Simulation summary

Within HISS, interstitial O near the interface of amorphous SiO2 on amorphous InGaZnO4 (5.1 Å into the amorphous InGaZnO4 from interface 1, bonded to 1 O at charge +2, bonded to 1 Ga + 1 In + 1 Zn at charge 0) (remark: one site in one model; a metastable level in HSE06; includes a wider rearrangement of the stack; not converged with the cell's size; its depth differs with its charge; the same calculation in HSE06 missed its lab check) is found to have an ε(+2/+1) − E_VBM, a-InGaZnO₄ of 2.29 eV.